Computed values

Ni8Cu3 (C2/m) | HSE03 | largest spin moment on one atom: 0.925 μB
monoclinic FeCoPd₄Ni₁₀ (C2/m, monoclinic) | SevenNet-0 (machine-learned potential) | shear modulus (Hill average): 29.05 GPa | Young's modulus (Hill average): 82.85 GPa | highest zone-centre vibration of the computed cell: 291.9 cm⁻¹ | energy of mixing from CoPd2Ni5 and FePd2Ni5 in the Immm structure: -0.742 meV/atom | Poisson's ratio (Hill average): 0.426 | longitudinal speed of sound in a polycrystal: 4.864 km/s